Simulation summary

r²SCAN on HSE06 geometries predicts that the Be<sub>Ga</sub>–Be<sub>Ga</sub> pair in α-GaN (charge -1, spin 1/2, about Cs symmetry, nucleus: Ga with 4 N at 1.95 Å, 5.13 Å from the atom with the most spin) has an e²qQ/h for ⁶⁹Ga of -3.85 MHz and a spin density integrated over the atom's Voronoi cell of 0.002 electrons.